* titanium aluminum germanide TiAlGe (Cmcm), nonmagnetic calculation: r²SCAN crystal density 5.20 g cm⁻³, atomisation energy per atom 4.50 eV atom⁻¹, total density of states (TDOS) at E$_{F}$ 0.396 per eV per atom
* lithium hafnate (Li$_{2}$HfO$_{3}$) (Immm): r²SCAN ΔH$_{f}$ -3.00 eV atom⁻¹ [experimental value: Li2HfO3 (monoclinic, C2/c): formation enthalpy = -1774 kJ/mol (298 K)]